We ran r2SCAN molecular dynamics on the recoil ejection of Cl from the surface of initially bare cubic TaN(100), then modified (added Cl: 10.4 per nm²) (5.141 eV primary knock-on atom Cl in the topmost position, 1 Cl–Ta bond to the slab, directed along the normal toward vacuum, 0.77 nm² cell, 0 K, one simulation) and found that its normal kinetic energy of the Cl atom at 9.92 fs is 4.61 eV, its normal kinetic energy of the Cl atom at 21.26 fs is 3.47 eV, its normal kinetic energy of the Cl atom at 34.33 fs is 2.40 eV, its normal kinetic energy of the Cl atom at 49.64 fs is 1.59 eV, its normal kinetic energy of the Cl atom at 66.46 fs is 1.11 eV and its normal kinetic energy of the Cl atom at 88.92 fs is 0.80 eV.
We ran DD-RSH-CAM on a Fe-for-Ti substitution in rhombohedral BaTiO₃ (remark: less sure for a partly filled d or f shell; this method missed its lab check) and found that its ε(+/−) − Ev is 1.23 eV, its Ec − ε(+/−) is 3.96 eV, its ε(−/2−) − Ev is 3.66 eV and its Ec − ε(−/2−) is 1.53 eV.
We ran r2SCAN with HSE06 band edges on a Si interstitial in ordered ZnSe₀.₂₅S₀.₇₅ (space group P-43m) (alloy with an ordered atomic arrangement) (remark: a lower state may be missing; the guest may have taken a host atom's site) and found that its highest stable charge state is 4 e.
We ran r²SCAN on LiTaO₃ (space group R3c) (LiNbO₃ structure, (0001) biaxial tension, equal in-plane strains, zero out-of-plane normal stress) (remark: past the first instability in r2SCAN) and found that its lowest normal-mode frequency of a small supercell at biaxial strain ε = 8% (centre-of-mass translations omitted, negative for an unstable mode) is -1.81 THz.
We ran rev-vdW-DF2 on the reaction Sc(Me-amd)2* + H* → Sc(Me-amd)* + HMe-amd* on Sc/Si-terminated ScSi(010) (axes c < a < b) (HMe-amd: N,N'-dimethylacetamidine, Me-amd: N,N'-dimethylacetamidinate) (remark: this method puts whole depositions too far uphill) and found that its reaction energy at infinite separation of the adsorbed species is 2.55 eV.
When NiCl₂ + HI → NiClI + HCl (gas-phase protonolysis) is calculated with PW6B95-D3(BJ)//ωB97X-D3(BJ) (remark: the same calculation in ωB97M-V missed its lab check on activation energies; the saddle lies below the separated products), the ΔH‡ (298 K, triplet path, vs. separated reactants) is -28.5 kJ mol⁻¹.
We ran HSE06 on r2SCAN geometries on an In atom (bonded to 6 O at 2.03 to 2.29 Å) in amorphous In-Ga mixed oxide with a molar In-to-Ga ratio of 1:1 (pristine structure from quench run 8) (remark: such values missed their lab check, which had only other elements; a learned potential made the glass) and found that its ¹¹⁵In NMR quadrupolar coupling parameter C_Q is -239 MHz.
We ran B3LYP-D4/C-PCM on the first transition state in the aqueous cleavage of the Si-Si bond of SiF-Si at a corner of a ten-atom cage cut from silicon and capped with H, as on a (111) face (a cluster model of silicon) by F⁻ with NH4⁺ (3 further explicit waters, etchant at 1 mol/L, its parts already together, associative path; at this point: Si-F forms) and found that its length of the Si–Si bond to the leaving group is 2.350 Å, its imaginary-mode frequency νi (magnitude) is 91 1/cm, its length of the partially formed Si-F bond is 2.126 Å and its angle between the incoming and leaving groups at the reaction center is 85 °.
We ran RPBE//r2SCAN+rVV10 on the reaction Cu* + 2 Cl* + iPrOH(g) → Cu vacancy + CuCl(OiPr)(g) + HCl(g) at a top Cu atom (originally bonded to 4 Cl) on CuCl2(001) (1.67 nm² cell) (remark: r2SCAN+rVV10 missed its lab check on which materials etch; a lower magnetic state may exist; its electronic state is in doubt) and found that its overall reaction energy per atom removed is 1.79 eV.
When a surface Hf atom (bonded to 6 O, and to O of the adsorbate; 1.6 Å below the adsorbate-free surface's top heavy atom) beside reacted H2O (split into OH (on Hf) and H (on N)) on amino-functionalized (001) facet of monoclinic-phase HfO₂, carrying 3.8 NH₂ bridges and 3.8 OH bridges per nm² (adsorbed at a surface density of 0.95 × 10¹⁴ per cm²) is calculated with r2SCAN ΔSCF on r2SCAN+rVV10 geometries (remark: its lab check passed, but had no case like this; the surface is metastable, as it has a lower form; other products may be lower; less sure for a transition metal in a compound), the ΔBE(Hf 4f7/2) vs. the substrate peak is 0.13 eV, the initial-state term of ΔEB(Hf 4f7/2) relative to the substrate line is -0.04 eV and the Hf 4f7/2 core-level shift from the substrate line (final-state part only) is 0.17 eV.
We ran r2SCAN on r2SCAN+rVV10 geometries on a C atom (bonded to 2 H, C and S) of intact adsorbed EtSH on bare (111) face of Cu₂O (adsorbed at a surface density of 0.81 × 10¹⁴ per cm²) (remark: another termination may be more stable; the surface is metastable, as it has a lower form) and found that its ground-state partial charge on C from Bader analysis is -0.11 e.
We ran HSE06 on r2SCAN geometries on an O atom (bonded to 1 In and 3 Zn; 3.84 Å from the defect) at interstitial H (charge -1; as a hydroxyl; nearest metals Zn at 2.4 Å, Zn at 2.4 Å, Zn at 2.4 Å, Zn at 2.4 Å and In at 2.5 Å) in amorphous In-Zn mixed oxide with a molar In-to-Zn ratio of 1:2 (remark: such values missed their lab check; a learned potential made the glass; it may ionize in a larger cell; metals trap two of the electrons, and in HSE06 such forms are almost never as stable as charge +1) and found that its ¹⁷O quadrupolar coupling constant C_Q is -2.47 MHz.
We ran harmonic transition-state theory on r2SCAN+rVV10//rev-vdW-DF2 on the reaction Al(EtCp)I2* → AlI2* + (EtCp)* on Al-terminated Ni2Al3(10-11) (remark: the same calculation in rev-vdW-DF2 missed its lab check on barriers) and found that its common logarithm of the rate constant of the back reaction in s⁻¹ per site, at 300 °C and unit coverages is 7.8 and its log10 of the reactive sticking coefficient at 300 °C is 0.0.
We ran r2SCAN-D4//ωB97X-D3(BJ) on the gas-phase ion-pair formation e⁻ + Hf(OMe)4(py) → Hf(OMe)3(py)⁺ + OCH3⁻ + e⁻ (py: pyridine) (remark: not checked against measurements) and found that its thermochemical onset at 0 K is 7.29 eV.
We ran r2SCAN on HSE06 geometries on a vanadium-for-Sn substitution in rutile SnO₂ (space group P4₂/mnm) (charge 0, spin 1/2, about D2h symmetry, nucleus: Sn with 6 O at 2.05 to 2.08 Å, 3.17 Å from the atom with the most spin, mean of 2 alike) and found that its integrated spin magnetization in the atom's Voronoi volume is 0.011 electrons.
We ran r2SCAN on HSE06 geometries on a Co-for-B substitution in BN (space group F-43m) (charge 0, spin 1, about Cs symmetry, nucleus: B with 4 N at 1.53 to 1.58 Å, 2.6 Å from the atom with the most spin, mean of 2 alike) (remark: in a test radical the isotropic part was over 25% off the all-electron value) and found that its isotropic ¹¹B hyperfine coupling constant is 1.25 MHz and its ¹¹B anisotropic hyperfine constant b (A∥ = a + 2b) is 1.24 MHz.
When *SiH₃N(C(CH₃)(NCH₃))(CH₃) → *Me-amd + *SiH₃ over Ni(111) (Me-amd: N,N'-dimethylacetamidinate) is calculated with RPBE//rev-vdW-DF2 (remark: it probably has a faster way to split; only an estimate, as no saddle converged; a reactant or product has no intact minimum), the transition-state energy referenced to the vapour-phase reactant is 0.58 eV.
When interstitial carbon near the 4H-SiC(0001)/Al₂O₃ interface (1.7 Å from the C-face 4H-SiC (000-1) interface (interface 2) into the amorphous Al₂O₃, (1 Al + 2 O) bonded at q = 0, (2 Al + 1 O) bonded at q = -4) is calculated with TASK (remark: one site in one model; includes a wider rearrangement of the stack; involves a charge that breaks a bond of the interface's own; the defect moves or rebonds away from this site; not converged with the cell's size; the same calculation in HSE06 missed its lab check), the U_eff (q = -3) is -0.34 eV.
When a C interstitial adjacent to a missing Os atom in OsSi (space group Pm-3m) is calculated with r²SCAN (remark: not checked against measurements), the E_f − E_f,min for C sites, Os-rich limit bounded by zero native defect formation energy is 1.69 eV, the E_f − E_f,min for C sites, Si-rich limit bounded by zero native defect formation energy is 0.00 eV and the formation energy relative to the most stable C site, at the midpoint of the chemical potential range is 0.10 eV.
We ran HSE06 on r2SCAN geometries on an O atom (bonded to 1 In and 3 Zn; 3.88 Å from the defect) at interstitial H (charge -1; as a hydroxyl; nearest metals Zn at 2.4 Å, Zn at 2.4 Å, Zn at 2.7 Å, Zn at 2.8 Å and Zn at 2.9 Å) in amorphous In-Zn mixed oxide with a molar In-to-Zn ratio of 1:3 (remark: such values missed their lab check; a learned potential made the glass; it may ionize in a larger cell; metals trap two of the electrons, and in HSE06 such forms are almost never as stable as charge +1; includes a lasting rearrangement of the glass) and found that its ¹⁷O quadrupolar coupling constant C_Q is 1.62 MHz.
We ran r2SCAN+rVV10 on a top Pb atom (originally bonded to 7 F) carrying 1 TMEDA (TMEDA = tetramethylethylenediamine) on β-PbF₂ (111) surface (lateral cell area of 1.35 nm²) and found that its atoms-in-molecules (AIM) Bader charge of Pb is 1.57 e, its total Bader charge of the ligands is 0.13 e, its outward atomic displacement of Pb is 0.07 Å, its shortest lead–surface bond length is 2.44 Å and its number of remaining Pb–surface bonds is 5.
When P-doped CdTe (F-43m, 4.5×10²⁰ cm⁻³, 3.12% of Te sites substituted) (periodic impurity array (q = 0), undoped r2SCAN+rVV10 latt. params., w/o SOC) is calculated with r²SCAN (remark: not checked against measurements), the number of delocalised holes introduced per dopant is 1.
When a Hf-for-Al substitution adjacent to an Y-for-Al substitution in AlN (charge -1, spin 1, about Cs symmetry, nucleus: Al with 4 N at 1.88 to 1.90 Å, 5.44 Å from the atom with the most spin, mean of 2 alike) is calculated with r2SCAN on HSE06 geometries (remark: the isotropic part lacks core polarization), the a_iso(²⁷Al) is 7.80 MHz and the b(²⁷Al) = (A∥ − A_iso)/2 is 0.45 MHz.
We ran B3LYP-D4/C-PCM with no outer waters on [Sb(H₃SiO₄)(OH)₅]− in water (octahedral, singlet, ligand bound by 1 O, protonated at O ×3; ligand, in any protonation state: silicate) and found that its Sb–O(ligand) bond length is 2.023 Å, its minimum Sb–OH bond distance is 2.002 Å and its longest Sb–OH bond is 2.030 Å.
When the oxidation of the Ge–Ge bond in the germanium cluster model Ge(OH)F₂–GeH₃ by HO₂⁻ in aqueous solution (explicit solvation by 3 extra waters, 1 molar etchant, oxidation in more than one elementary step) is calculated with r2SCAN-D4/SMD//B3LYP-D4 (remark: this method missed its lab check; B3LYP-D4 and ωB97M-V disagree, so the saddle may be misplaced; ωB97M-V's barriers for Ge and SiGe are far above those from measured etch rates), the Gibbs free energy of activation ΔG‡ at 25 °C for the greatest climb from the reactants or any previously reached minimum (whether or not on the path) is 71.6 kJ mol⁻¹ and the common logarithm of the transition-state theory (TST) rate per bond per second in 1 molar etchant at 25 °C is 0.3.
When a hydroxyl's O at interstitial H (charge -1; with two electrons trapped on metals) in amorphous Ga-Zn mixed oxide with a molar Ga-to-Zn ratio of 1:5 is calculated with r²SCAN (remark: such values missed their lab check; a learned potential made the glass; some sites may ionize in a larger cell; most sites include a lasting rearrangement of the glass; most sites are probably less stable than at charge +1), the size of the quadrupole coupling C_Q of ¹⁷O, mean over the 20 sites where it's bonded to 3 Zn is 5.08 MHz.
We ran r2SCAN with half a core hole on an O atom (neighbours Ga at 1.82 Å (which has 4 O), Ga at 1.88 Å (4 O), Zn at 2.03 Å (5 O); 3.13 Å from the defect) at an O vacancy (charge 0; the missing O was bonded to 2 Ga and 1 Zn; nearest metals Ga at 1.6 Å, Ga at 1.9 Å, Zn at 2.6 Å, Ga at 3.0 Å and Ga at 3.1 Å) in a-In–Ga–Zn–O with cation ratio In:Ga:Zn = 1:2:1 (broadened by 1 eV, energy scale aligned to the experimental peak of ZnO) (remark: not checked against measurements; a learned potential made the glass) and found that its O K-edge absorption intensity at the top of peak 1 of 2 (as a cross section) is 0.95 Mb and its oxygen K-edge photoabsorption cross section at peak 2 of 2 is 1.05 Mb.
We ran transition-state theory on ωB97M-V//r2SCAN+rVV10 with a CCSD(T) cluster correction on the reaction O-H* + AlMe3 → O-AlMe2* + CH4 (first ligand exchange) on Si₀.₅Ge₀.₅(100) with dimer Si sites terminated by OH and dimer Ge sites by H, in a side-to-side alternating pattern along the row (1.22 nm² slab cell) (remark: r2SCAN+rVV10 missed its lab check on barriers; one random arrangement of the alloy) and found that its log10 of the number of barrier crossings per second per free site from the gas at 1 Torr, 400 °C is 4.1, its log10 of the rate coefficient in s⁻¹ for crossing the barrier out of the adsorbed state at 100 °C is 4.1, its log10 of the rate coefficient in s⁻¹ for crossing the barrier out of the adsorbed state at 200 °C is 6.1, its log10 of the rate coefficient in s⁻¹ for crossing the barrier out of the adsorbed state at 300 °C is 7.3 and its log10 of the rate coefficient in s⁻¹ for crossing the barrier out of the adsorbed state at 400 °C is 8.2.
We ran RPBE on Zr diffusion along the Cu(111)/Ta-terminated WC-type TaN(0001) coincidence interface (commensurate 4:3 interface supercell, rotated 30°, TaN strained -0.6%/-0.6%) (remark: the same calculation in r2SCAN missed its lab check; an idealized interface) and found that its energy difference between substitutional Zr and the most stable state of Zr there is 0.00 eV and its energy of the Zr–vacancy complex on Cu sites above the most stable Zr configuration there is 0.14 eV.
We ran a mean-field microkinetic model on optB88-vdW//rev-vdW-DF2 (worse than guessing on published processes) on thermal ALD of CuAl on Al/Cu-terminated η2-CuAl(001) (axes b < c < a) from Cu(acac)2, then AlH(CH3)2 (doses: 10 Pa for 2 s then 100 Pa for 10 s, with 5 s purges, acac: acetylacetonate) (remark: this model missed its lab check; growth from the precursor alone may be false; the precursor already loosens a ligand as it lands; the model has no sink for the precursor's carbon, so any that stays limits growth; saturation is unsure, as dense layers rebuild the surface; the cycles deposit an excess of the co-reactant's metal, off the film's composition, with solid Al2O3 favoured; the co-reactant alone keeps depositing its own metal) and found that its net Al GPC at 400 °C is 71000 atoms/nm² and its net Cu GPC at 400 °C is 1.1 atoms/nm².
When Fe on N's site in Ta4N5 (space group I4/m) (the lowest of the inequivalent sites) is calculated with RPBE on r2SCAN geometries (remark: not checked against measurements), the E_sol(Fe) vs. bulk Fe and N₂ is 2.87 eV.
When a S-for-O substitution adjacent to a missing Zn atom in ZnO (charge -1, spin 1/2, about Cs symmetry, nucleus: O with 3 Zn at 1.89 to 1.90 Å, 3.01 Å from the atom with the most spin, mean of 2 alike) is calculated with HSE (remark: this charge is never the stable one), the ¹⁷O A_iso is -19.7 MHz, the anisotropic ¹⁷O hyperfine coupling constant b (A∥ = a + 2b) is -14.4 MHz, the CQ(¹⁷O) is 2.83 MHz, the quadrupolar asymmetry parameter ηQ is 0.04, the integrated spin magnetization in the atom's Voronoi volume is 0.086 electrons and the atomic s spin population ρs (PAW sphere) is 0.003 electrons.